crystal & symmetry & system & method & result & experimental value \\
\hline
AuAg4In & Cmmm & - & r²SCAN & cell length a 4.115 angstrom; unit cell dimension b 12.68 angstrom; c-axis length 4.144 angstrom; volumetric mass density 11.42 g/cm^3; average nearest-neighbor distance ⟨dNN⟩ 2.905 angstrom; shortest interatomic distance 2.885 angstrom & - \\
15R-ZnS & - & As atom occupying a S lattice site (As_S) (site 1 of 5), 1 out of 15 & HSE & calculated width of the largest electronic gap close to EF 2.655 eV; calculated energy gap between occupied and unoccupied states 0.000 eV & undoped ZnS (zincblende, F-43m): band gap = 3.54 eV (300 K, direct) \\